- non-crystalline Sb–Se–S (9 at.% Sb, 75 at.% Se and 16 at.% S): DFT-r2SCAN (remark: a learned potential made the glass) static k value 9.30
- amorphous Ge20Te60Se20: r2SCAN+rVV10 (remark: a learned potential made the glass) density (d) 5.150 g/cm³, Young's modulus E 18.1 GPa, ⟨CN⟩ 2.47, average bond length d_avg 2.614 Å, ΔE_form 0.00374 eV atom⁻¹
- non-crystalline zirconium silicon oxide (Zr0.83Si0.17O2): r2SCAN+rVV10 (remark: a learned potential made the glass) density (d) 5.003 g/cm³, Young's modulus E 127 GPa, mean number of nearest neighbours around a cation 6.06, average bond length d_avg 2.078 Å, ΔE_form -3.54 eV atom⁻¹
- non-crystalline Ge–Sb–Se (6 at.% Ge, 17 at.% Sb and 77 at.% Se): r2SCAN+rVV10 (remark: a learned potential made the glass) density (d) 4.686 g/cm³, Young's modulus E 15.1 GPa, ⟨CN⟩ 2.34, average bond length d_avg 2.495 Å, ΔE_form -0.0685 eV atom⁻¹
- non-crystalline Sn–Ge–Sb–S (15 at.% Sn, 20 at.% Ge, 35 at.% Sb and 30 at.% S): r2SCAN+rVV10 (remark: a learned potential made the glass) density (d) 5.121 g/cm³, Young's modulus E 35.9 GPa, ⟨CN⟩ 3.10, average bond length d_avg 2.660 Å, ΔE_form -0.0949 eV atom⁻¹
- non-crystalline TaLaNbOx (Ta:La:Nb = 52:25:23): r2SCAN with HSE06's shift (remark: a learned potential made the glass) computed optical gap E_opt from Tauc extrapolation 4.52 eV, n (λ = 633 nm) 2.094
- non-crystalline SiAlOx (Si:Al = 67:33): r2SCAN with HSE06's shift (remark: a learned potential made the glass) computed optical gap E_opt from Tauc extrapolation 6.54 eV, n (λ = 633 nm) 1.495
- non-crystalline Ge–Sb–Te–S (6 at.% Ge, 32 at.% Sb, 12 at.% Te and 50 at.% S): r2SCAN with HSE06's shift (remark: a learned potential made the glass) n (λ = 1550 nm) 2.957
- amorphous Bi65Pb13Nb12W10 oxide: r2SCAN+rVV10 (remark: a learned potential made the glass) density (d) 7.752 g/cm³, Young's modulus E 39.4 GPa, mean number of nearest neighbours around a cation 5.25, average bond length d_avg 2.230 Å, ΔE_form -1.71 eV atom⁻¹
- non-crystalline Ge–Sb–Te–Se (44 at.% Ge, 20 at.% Sb, 30 at.% Te and 6 at.% Se): r2SCAN with HSE06's shift (remark: a learned potential made the glass) n (λ = 1550 nm) 4.924
- amorphous Si50Ba25Zr25 oxide: r2SCAN+rVV10 (remark: a learned potential made the glass) density (d) 3.943 g/cm³, Young's modulus E 70.9 GPa, mean number of nearest neighbours around a cation 5.50, average bond length d_avg 2.195 Å, ΔE_form -3.26 eV atom⁻¹
- a-Fe–Co–P (65 at.% Fe, 15 at.% Co and 20 at.% P): DFT-r2SCAN (remark: a learned potential made the glass) density (d) 7.293 g/cm³, ⟨CN⟩ 12.2, average bond length d_avg 2.553 Å, ΔE_form -0.122 eV atom⁻¹